Calculated properties

Crystal & Symmetry & Theory & W 5d contribution to N(E$_F$) in states per eV per W atom & Mn 3d contribution to N(E$_F$) in states per eV per Mn atom \\
\hline
W-Mn compound W$_4$Mn$_3$ & P6/mmm, #191 & r²SCAN & 0.50 & 0.59 \\